DFT results

Crystal; Space group; Functional; Energy of mixing from Ga4AsSb3 and Al4AsSb3 in the Pmm2 structure [meV/atom]
orthorhombic Al3GaAsSb3; Pmm2; optB88-vdW; 11.04